Simulation summary

| formula | space group | system | method | me* [mₑ] |
|---|---|---|---|---|
| ordered AlP0.5As0.5 | R3m, no. 160 | at the lattice parameters of Ga2PAs | PBE+D3 | 0.34 |